At the HSE06-D3(BJ)//r²SCAN+rVV10 level, the reaction N-H* + AlMe3 → N-AlMe2* + CH4 (first ligand exchange) on GaN(10-10), with one NH2 on each top Ga and one H on each top N (0.99 nm² cell) (remark: r2SCAN+rVV10 missed its lab check on barriers) shows a ΔE‡ relative to the adsorbed reactants of 1.22 eV, a ΔETS (vs. separated reactants) of -0.40 eV and a reverse energy barrier from the product state before desorption of 1.92 eV.
At the r²SCAN+rVV10 level, the ligand transfer F* + CH3COOH → CH3COO* + HF, which hands CH3COO to a top Si atom (originally bonded to 3 O and 1 F) on α-cristobalite SiO2(101) with 4.9 F atoms per nm² (1.63 nm² supercell) (remark: this method missed its lab check on barriers) shows a reaction barrier with respect to the adsorbed reactant of 0.97 eV, a ΔETS (relative to the separated reactants) of 0.43 eV, a transition-state energy relative to the adsorbed products of 0.50 eV and an effective barrier including desorption, defined as the largest rise from any state to a later state of 1.04 eV.
According to r²SCAN+rVV10, the reaction H* + H* → H2(g) (recombinative desorption) at two bonded surface atoms (Ga-H and As-H) on otherwise adsorbate-free GaAs(110) slab with an applied in-plane strain of −1.5% (1.31 nm² supercell) (remark: this method missed its lab check on barriers; a higher saddle may lie on the way) has a reaction barrier of 1.36 eV and an energy barrier of the reverse surface reaction, from adsorbed products of 1.29 eV.
At the r²SCAN+rVV10 level, the etch step (*Ge)(*GeH)GeH2 + H(g) → (*GeH)GeH3 + *Ge• (H• breaking the Ge-Ge back bond; once the site has reacted with 1 H2) on Ge(110) with a full layer of H, one on each top Ge atom (1.36 nm² supercell) (remark: this method missed its lab check on barriers; no saddle was found; semilocal DFT tends to lower or remove radicals' barriers) shows a forward activation energy, relative to the initial state (IS) of 0.00 eV.
At the ωB97M-V//r²SCAN+rVV10 with a CCSD(T) cluster correction level, the etch step (*N)2(*NH)SiF + HF(g) + iPrOH(g) → (*N)2SiF2···*NH2 + CH3(CH(CH3)(OH))(g) (HF adding across the Si-N back bond (to *NH), with iPrOH as the proton's relay) on Si3N4(0001) (β phase) covered by NH2 at 6.0 per nm² and NH at 6.0 per nm² (1.50 nm² supercell) (remark: r2SCAN+rVV10 missed its lab check on barriers) shows a reaction barrier with respect to the adsorbed reactant of 1.50 eV, a ΔETS (relative to the separated reactants) of 0.24 eV, a transition-state energy relative to the adsorbed products of 0.67 eV and an effective barrier including desorption, defined as the largest rise from any state to a later state of 1.54 eV.
At the RPBE//r²SCAN+rVV10 level, the etch step CHF3(g) → CHF2 (on 1 S) + F (on 1 Zn) (CHF3 breaking its C-F bond) on zinc-blende-structure ZnS(110), clean (1.22 nm² supercell) (remark: not checked against measurements) shows a reaction barrier with respect to the adsorbed reactant of 1.87 eV, a ΔETS (relative to the separated reactants) of 2.01 eV, a barrier height for the reverse reaction of 1.08 eV and an effective activation energy Ea,eff (largest uphill climb from any state to a later one) of 2.01 eV.
At the HSE06-D3(BJ)//r²SCAN+rVV10 with a ωB97M-V cluster correction level, the etch step (*Ge)GeF3 + *Ge-F → *Ge + *Ge + GeF4(g) (GeF4 leaving, with a neighbour's F; once the site has reacted with 2 F2) on Si0.5Ge0.5(100)-2×1 capped with one F per dimer atom (1.22 nm² supercell) (remark: r2SCAN+rVV10 missed its lab check on barriers; a higher saddle may lie on the way; one random arrangement of the alloy; the saddle covers only a later part of the step) shows an activation energy Ea of 1.83 eV and an effective barrier including desorption, defined as the largest rise from any state to a later state of 1.84 eV.
According to HSE06-D3(BJ)//r²SCAN+rVV10, the reaction O-H* + AlMe3 → O-AlMe2* + CH4 (first ligand exchange) on Si(111), with one OH on each top Si atom (cell area 1.15 nm²) (remark: r2SCAN+rVV10 missed its lab check on barriers) has a ΔE‡ relative to the adsorbed reactants of 0.46 eV, a ΔETS (vs. separated reactants) of -0.68 eV and a reverse energy barrier from the product state before desorption of 1.48 eV.
According to r²SCAN+rVV10, the etch step *InCl + HCl(g) → *InCl-Cl + H (on 1 P), where Cl is shared with In (HCl splitting its H-Cl bond; once the site has reacted with 1 HCl) on clean (110) surface of InP (1.47 nm² supercell) (remark: not checked against measurements; a higher saddle may lie on the way; the saddle covers only a later part of the step) has a forward activation energy, relative to the initial state (IS) of 0.77 eV and a ΔETS (relative to the separated reactants) of -0.75 eV.
According to ωB97M-V//r²SCAN+rVV10, the ligand transfer F* + Ga(NMe2)3 → NMe2* + GaF(NMe2)2, which hands NMe2 to the added Al atom (originally bonded to 5 F) on AlF3/α-AlF3(01-12) with one AlF3 unit added (1.92 nm² supercell) (remark: r2SCAN+rVV10 missed its lab check on barriers; a higher saddle may lie on the way; the saddle may be that of another motion) has a reaction barrier with respect to the adsorbed reactant of 1.63 eV, a ΔETS (relative to the separated reactants) of -0.71 eV and a transition-state energy relative to the adsorbed products of 1.53 eV.
At the RPBE//r²SCAN+rVV10 level, the reaction O-H* + (O)2GaEt* → (O)3Ga* + C2H6 (later ligand exchange; following O-H* + GaEt3 → O-GaEt2* + C2H6 and then O-H* + O-GaEt2* → (O)2GaEt* + C2H6; the grafted Ga is bonded to two O and one OH of the surface) on hydroxylated α-Al2O3(0001) surface bearing 15.3 bridging OH per nm² (cell area 1.37 nm²) (remark: r2SCAN+rVV10 missed its lab check on barriers) shows an energy barrier of 1.65 eV and a reverse energy barrier from the product state before desorption of 1.37 eV.
According to RPBE//r²SCAN+rVV10, the reaction O-SiH2(NHtBu)* + H2O → O-SiH2(OH)* + tBuNH2 (co-reactant's ligand exchange; following O-H* + SiH2(NHtBu)2 → O-SiH2(NHtBu)* + tBuNH2; the grafted Si is bonded to two O of the surface) on hydroxylated monoclinic HfO2(-111) with 2.3 terminal and 2.3 bridging OH/nm² (1.31 nm² supercell) (remark: r2SCAN+rVV10 missed its lab check on barriers; a higher saddle may lie on the way; the barrier may be largely the molecule's release from another site) has an activation energy with respect to the adsorbed reactant of 1.93 eV and an energy of the transition state above the separated reactants of 1.25 eV.
According to HSE06-D3(BJ)//r²SCAN+rVV10, the etch step CH2F2(g) → CH2F (on 1 O and 1 Zn) + F (on 1 Zn), with the surface's Zn-O formed, and Zn-O parted (CH2F2 breaking its C-F bond) on wurtzite-phase ZnO (10-10) surface without adsorbates (cell area 1.34 nm²) (remark: not checked against measurements) has a reaction barrier measured from the adsorbed initial state of 1.66 eV, a ΔETS vs. isolated reactants of 1.10 eV and a backward barrier of 2.58 eV.
At the rev-vdW-DF2//r²SCAN+rVV10 level, the etch step (*As)(*Cl)GaCl2 → the surface without it + GaCl3(g) (GaCl3 leaving; once the site has reacted with 3 Cl2) on clean (110) surface of In0.5Ga0.5As (1.46 nm² supercell) (remark: not checked against measurements; no saddle was found; the alloy is an ordered stand-in) shows an activation energy Ea of 0.94 eV.
According to RPBE//r²SCAN+rVV10, the reaction H(g) + NH2* → NH* + H2(g) (abstraction by a radical) at a surface C atom on otherwise H-covered diamond(110) (a neighbouring C bears H, 1.07 nm² cell) (remark: r2SCAN+rVV10 missed its lab check on barriers) has an activation energy with respect to the adsorbed reactant of 0.03 eV, an energy of the transition state above the separated reactants of 0.01 eV, an energy barrier of the reverse surface reaction, from adsorbed products of 0.61 eV and an energetic span of the reaction path, desorption included (largest rise from any state to a later one) of 0.03 eV.
At the PBE0-D3(BJ) on r²SCAN+rVV10 geometries level, the reaction Ga-O + NH3 → Ga-NH2 + H-O of one molecule with one Ga-O bond in Ga2O3 with an amorphous structure (at a typical 2.01 Å bond making Ga–O–Ga angles of 112° and 136°, target Ga bonded to 6 O, leaving O to 3 Ga) (remark: barely checked against measurements; a learned potential made the glass; other bonds change too; probably about 0.2 eV too low, to judge by coupled cluster on molecules; the search is unsure in glasses with a metal; a higher saddle may lie on the way) shows an activation barrier ΔE‡ referenced to the molecule's most stable precursor state at the bond of 1.02 eV.
According to RPBE//r²SCAN+rVV10, the reaction As(CH3)3(g) → As(CH3)2* + CH3* (dissociative adsorption; As(CH3)2 goes to the Sb atom and CH3 to the Ga atom) at two bonded surface atoms (bare Ga and bare Sb) on clean (110) face of GaSb (1.58 nm² supercell) (remark: r2SCAN+rVV10 missed its lab check on barriers; a lower path may exist; one fragment hasn't reached its own site) has an activation energy with respect to the adsorbed reactant of 2.17 eV and an energy of the transition state above the separated reactants of 2.05 eV.
At the r²SCAN+rVV10 level, the etch step CHF3(g) → CHF2 (on 2 Ru) + F (on 1 Ru) (CHF3 breaking its C-F bond) on uncovered Ru(0001) surface (1.01 nm² supercell) (remark: not checked against measurements; a lower path may exist; its electronic state is in doubt) shows a reaction barrier with respect to the adsorbed reactant of 1.67 eV, a ΔETS (relative to the separated reactants) of 1.40 eV, a barrier height for the reverse reaction of 2.19 eV and an effective activation energy Ea,eff (largest uphill climb from any state to a later one) of 1.67 eV.